Computed values

compound  symmetry  case  functional  VBM depth below vacuum [eV]
lanthanum iodide (0 1 0)  Cmcm  I termination above 2 I, from the bulk band edges  r2SCAN+rVV10  6.17